TaNbCS (Imm2, #44)
functional: PBEsol
remark: without LO-TO splitting
highest optical phonon frequency at Γ: 569 cm-1

Hf2TaNbC4 (C2/m, #12)
functional: PET-OMat-S (machine-learned potential)
remark: without LO-TO splitting
highest optical phonon frequency at Γ: 692 cm-1

InAl2P2As (Imm2, #44)
functional: PBEsol
remark: without LO-TO splitting
highest optical phonon frequency at Γ: 430 cm-1

Mg2Zn3S3Se2 (R3m, #160)
functional: SevenNet-0 (machine-learned potential)
remark: without LO-TO splitting
highest optical phonon frequency at Γ: 311 cm-1